Calculated properties

According to r²SCAN+rVV10, Mn-doped tetragonal (P42/nmc) ZrO₂ with Mn on 6.25% of cation sites and compensating vacancies on 3.12% of O sites (unstressed, disorder represented by a single Zr₃₀Mn₂O₆₂ quasirandom cell) has an average QTAIM atomic charge of Mn of 1.53 e, an average QTAIM atomic charge of Zr of 2.69 e and an average QTAIM atomic charge of O of -1.35 e. According to r²SCAN+rVV10, antipolar orthorhombic (Pbca) ZrO2 with Mn on 3.12% of the cation sites and compensating vacancies on 1.56% of the O sites (stress-free, one quasi-random Zr31MnO63 cell) has an average QTAIM atomic charge of Mn of 1.51 e, an average QTAIM atomic charge of Zr of 2.69 e and an average QTAIM atomic charge of O of -1.35 e.